DFT results

Compound, Space group, Method, Result
HfGaGe, "Cmcm, orthorhombic", DFT (r2SCAN), volumetric mass density 10.06 g/cm^3; energy relative to competing phases 19 meV per atom; atomisation energy per atom 4.85 eV/atom; DOS at EF 0.36 per eV per atom
gadolinium chromite(001) slab, "Pnma, orthorhombic", r2SCAN+U, surface energy per unit area 1.8 J m⁻²
Ba₂CaIrO₆, "Fm3̄m, cubic", DFT (r2SCAN), Js 0.00 T
double perovskite lanthanum magnesium titanate, -, "r2SCAN with independent particles and HSE06's gap, at 589 nm", optical birefringence at λ = 589 nm (provided ħω is below the direct bandgap) 0.027; refractive index n at 589 nm (below the direct band gap) 2.15